{"compound": "wurtzite gallium mononitride", "space_group": "P63mc", "system": "Ca_Ga-H_i associate, charge +1, spin 1/2, about C1 symmetry, nucleus: Ga with 4 N at 1.93 to 1.96 Å, 1.96 Å from the atom with the most spin", "method": "r²SCAN on HSE06 geometries", "C_Q(⁶⁹Ga) [MHz]": 16.6, "net unpaired spin inside the atomic Voronoi polyhedron [electrons]": -0.007}
{"compound": "β-gallium sesquioxide", "space_group": "C2/m", "system": "point defect Pb_Ga, charge 0, spin 1/2, on the Ga site with 6 O at a mean 2.00 Å, about Cs symmetry, nucleus: Ga with 6 O at 1.92 to 2.08 Å, 6.13 Å from the atom with the most spin, mean of 2 alike", "method": "HSE06", "remark": "this charge is never the stable one", "C_Q(⁶⁹Ga) [MHz]": 8.67, "electric field gradient asymmetry parameter": 0.82, "net unpaired spin inside the atomic Voronoi polyhedron [electrons]": 0.001, "s contribution to the site's PAW-sphere spin magnetisation [electrons]": 0.001}